r2SCAN+rVV10 run on NbTe2I2 (110) surface [C2/m] finished: E_surf = 0.2 J/m2